Simulation summary

Calculations on intermetallic MnReIr10 (C2/m, #12) with revTPSS (remark: doubtful: it includes the strain energy of another functional's geometry) yield an energy of mixing from MnIr5 and ReIr5 in the Cmmm structure of -5.071 meV/atom.